Calculated properties

LDA gives a slab model of the (010) surface of Al$_5$Mg (approx. thickness: 7 Å, orientation: {110} (parent cubic basis), substitution: Si for outermost Al) an average DOS within approximately ±0.2 eV of the Fermi level of 0.348 states/eV per atom.

PBEsol predicts that a slab model of the (100) surface of WNbO$_4$ (film thickness ca. 10 Å, Miller indices {110} referred to the underlying tetragonal lattice) has an average DOS within approximately ±0.2 eV of the Fermi level of 0.452 states/eV per atom.